Simulation summary

Compound, Space group, Case, Functional, Result
Sc8C2N3, C2/m, (111) surface, r2SCAN, work function Φ 3.1 eV
CaNbO4, P-1, (221) surface, r2SCAN, surface formation energy 0.8 J/m^2
pavonite (AgBi3S5), -, (001) facet, r2SCAN+rVV10, surface formation energy 0.5 J/m^2
HfAsSe, "Immm, orthorhombic", -, HSE06, D_calc 9.18 g/cc; energy above the lowest-energy combination of other phases 9 meV/atom